Simulation summary

Formula	Space group	Theory	Result
Zr₂TiMoSi₈ (zirconium titanium molybdenum silicide)	P2	DFT (PBE)	average distance between Zr and its 10 nearest neighbours 2.786 Å
ZrTiSi2Ge2	P2	r2SCAN meta-GGA	average distance between Zr and its 10 nearest neighbours 2.813 Å
ordered Hf₀.₂₅Zr₀.₂₅Ti₀.₅SiGe	P2	r2SCAN meta-GGA	average distance between Zr and its 10 nearest neighbours 2.825 Å; average distance between Hf and its 10 nearest neighbours 2.781 Å